cubic Nb6GaPt (space group Pm-3)
functional: SevenNet-0 (machine-learned potential)
B0: 177 GPa

SrCd4Ge3 (space group P4/mmm)
functional: MACE-MPA-0 (machine-learned potential)
B0: 44 GPa

tetragonal TiAg3 (space group I4/mmm)
functional: DFT-LDA
B0: 143 GPa

YSn3 (space group Pm-3m), on the lattice of USn3
functional: MACE-MPA-0 (machine-learned potential)
B0: 80 GPa

hexagonal Sc3As2Te (space group P63/mmc)
functional: PET-OMat-S (machine-learned potential)
B0: 75 GPa

cubic Pt7In (space group Fm-3m)
functional: MACE-MPA-0 (machine-learned potential)
B0: 223 GPa

Cs5AuO2Te (space group P4/mmm)
functional: GGA-PBEsol
B0: 21 GPa

tetragonal CsNa2AsSe4 (space group I-42m), using the CsNa2SbSe4 cell parameters
functional: GGA-PBEsol
B0: 15 GPa

orthorhombic Hf3N4 (space group Pnma)
functional: MACE-MPA-0 (machine-learned potential)
B0: 188 GPa
experimental value: Hf3N4 (phase not stated): bulk modulus = 227 GPa

monoclinic Ba4SbBr5 (space group C2/m)
functional: GGA-PBEsol
B0: 22 GPa

Y2PdMn3Ga4 (space group P-4m2)
functional: PET-OMat-S (machine-learned potential)
remark: doubtful: it relaxed to a cell whose proportions differ from the given one's by over 8%
B0: 58 GPa

tetragonal AgNi2AlTe4 (space group I-42m)
functional: GGA-PBEsol
B0: 65 GPa

trigonal InCuGaF6 (space group P312)
functional: PET-MAD-S 1.6 (machine-learned potential)
B0: 55 GPa

cubic LiTiRhSn (space group F-43m)
functional: PET-OMat-S (machine-learned potential)
B0: 129 GPa

tetragonal Cu2AuIn (space group P4/mmm)
functional: PET-OMat-S (machine-learned potential)
B0: 109 GPa

tetragonal Hg2Cd5S7 (space group I-4m2)
functional: Stillinger-Weber (force field)
B0: 63 GPa